Calculated properties

* trigonal S5SnTeV2 [#156], on the lattice of SnMo2S5Te: rMS-RPBEl electronic DOS in a window of about ±0.2 eV centered on the Fermi energy 0.121 states/eV per atom, near-EF spin polarization 57.50 %, highest spin magnetic moment among all atomic sites 1.197 Bohr magnetons
* orthorhombic Ge4TiV [#22], +2.4% biaxial strain in the (001) plane, other dimensions held: optB88-vdW electronic DOS in a window of about ±0.2 eV centered on the Fermi energy 0.495 states/eV per atom
* CoRhAu [P4/nmm]: rMS-RPBEl electronic DOS in a window of about ±0.2 eV centered on the Fermi energy 1.191 states/eV per atom, near-EF spin polarization -26.63 %, highest spin magnetic moment among all atomic sites 1.997 Bohr magnetons
* tetragonal CrPbS2 [#129]: r²SCAN electronic DOS in a window of about ±0.2 eV centered on the Fermi energy 0.119 states/eV per atom, near-EF spin polarization 42.43 %, highest spin magnetic moment among all atomic sites 3.637 Bohr magnetons
* rhombohedral Al2B3N3P2 [#160]: rev-vdW-DF2 electronic DOS in a window of about ±0.2 eV centered on the Fermi energy 0.129 states/eV per atom
* rhombohedral AsFe2I [#160]: rev-vdW-DF2 (remark: doubtful: the run may have ended in a false, metastable or unconverged electronic or spin state) electronic DOS in a window of about ±0.2 eV centered on the Fermi energy 0.988 states/eV per atom, Fermi-surface average of vF 2.039 10⁵ m/s, near-EF spin polarization 14.08 %, highest spin magnetic moment among all atomic sites 2.391 Bohr magnetons
* orthorhombic Cu3Pd4Pt [#47], on the lattice of PtAu4Cu3: vdW-DF-cx electronic DOS in a window of about ±0.2 eV centered on the Fermi energy 0.951 states/eV per atom
* rhombohedral Cu2Fe5Ni [#166]: r²SCAN electronic DOS in a window of about ±0.2 eV centered on the Fermi energy 0.849 states/eV per atom, near-EF spin polarization -65.90 %, highest spin magnetic moment among all atomic sites 2.995 Bohr magnetons
* tetragonal Al3Cu2Ni2 [#107], -2.4% biaxial strain in the (001) plane: HSE electronic DOS in a window of about ±0.2 eV centered on the Fermi energy 0.220 states/eV per atom, strain energy Es 6.711 meV atom⁻¹, half-trace of the in-plane stress tensor (compression negative) -4.068 GPa
* tetragonal Al6CaSc [#123], +3% biaxial strain in the (001) plane: OFR2 electronic DOS in a window of about ±0.2 eV centered on the Fermi energy 0.364 states/eV per atom
* tetragonal Cr5Ir [#123], -2% biaxial strain in the (100) plane: GGA-PBEsol electronic DOS in a window of about ±0.2 eV centered on the Fermi energy 1.034 states/eV per atom, highest spin magnetic moment among all atomic sites 0.008 Bohr magnetons, strain energy Es 16.92 meV atom⁻¹, half-trace of the in-plane stress tensor (compression negative) -11.26 GPa
* orthorhombic ordered Si2.5Ge0.5C2 [#44], +2% uniaxial strain along [100]: LAK electronic DOS in a window of about ±0.2 eV centered on the Fermi energy 0.072 states/eV per atom
* rhombohedral Al4CoNi2 [#166]: GGA-PBEsol electronic DOS in a window of about ±0.2 eV centered on the Fermi energy 0.757 states/eV per atom, shear modulus (VRH average) 28.14 GPa, Young's modulus (Voigt–Reuss–Hill average) 78.65 GPa, C11 154.7 GPa, C12 108.6 GPa, C13 116.9 GPa
* cubic Co7Ir [#225]: MS-B86bl electronic DOS in a window of about ±0.2 eV centered on the Fermi energy 0.698 states/eV per atom, near-EF spin polarization -45.59 %, highest spin magnetic moment among all atomic sites 1.930 Bohr magnetons
* tetragonal Ga3La2Pd4Si [#115]: HSE (remark: doubtful) electronic DOS in a window of about ±0.2 eV centered on the Fermi energy 0.427 states/eV per atom
* cubic Fe4TaZn [#216]: TPSS electronic DOS in a window of about ±0.2 eV centered on the Fermi energy 0.672 states/eV per atom, near-EF spin polarization 14.69 %, highest spin magnetic moment among all atomic sites 1.717 Bohr magnetons
* monoclinic ordered Ca2IrCoAl0.5Ga0.5 [#5]: HISS electronic DOS in a window of about ±0.2 eV centered on the Fermi energy 0.330 states/eV per atom, near-EF spin polarization 12.12 %, highest spin magnetic moment among all atomic sites 1.881 Bohr magnetons
* rock-salt CdTe [Fm-3m], +1.5% biaxial strain in the (111) plane, other dimensions held: GGA-PBEsol electronic DOS in a window of about ±0.2 eV centered on the Fermi energy 0.475 states/eV per atom, Fermi-surface average of vF 5.784 10⁵ m/s, strain energy Es 4.079 meV atom⁻¹, half-trace of the in-plane stress tensor (compression negative) 1.743 GPa
* orthorhombic Au2HfRh6 [#71]: r²SCAN electronic DOS in a window of about ±0.2 eV centered on the Fermi energy 1.115 states/eV per atom
* cubic BPd3Sc [#221]: GGA-PBEsol electronic DOS in a window of about ±0.2 eV centered on the Fermi energy 0.739 states/eV per atom, shear modulus (VRH average) 21.85 GPa, Young's modulus (Voigt–Reuss–Hill average) 62.88 GPa, C11 282.4 GPa, C12 117.5 GPa, C44 4.86 GPa
* 1T-hafnium ditelluride [#164]: optB88-vdW electronic DOS in a window of about ±0.2 eV centered on the Fermi energy 0.208 states/eV per atom, Fermi-surface average of vF 3.629 10⁵ m/s
* tetragonal InPd5Zr4 [#123]: GGA-PBEsol electronic DOS in a window of about ±0.2 eV centered on the Fermi energy 0.942 states/eV per atom, shear modulus (VRH average) 18.86 GPa, Young's modulus (Voigt–Reuss–Hill average) 54.06 GPa, C11 145.8 GPa, C12 131.5 GPa, C13 132.2 GPa
* trigonal C2In2VZr3 [#156]: AM05 electronic DOS in a window of about ±0.2 eV centered on the Fermi energy 0.399 states/eV per atom
* orthorhombic ordered Sr2Al2.5Ga0.5 [#38]: GGA-PBEsol electronic DOS in a window of about ±0.2 eV centered on the Fermi energy 0.668 states/eV per atom, shear modulus (VRH average) 23.07 GPa, Young's modulus (Voigt–Reuss–Hill average) 57.19 GPa, isotropic Poisson ratio (VRH) 0.240, polycrystalline P-wave velocity 4.602 km s⁻¹, polycrystalline shear wave velocity 2.693 km s⁻¹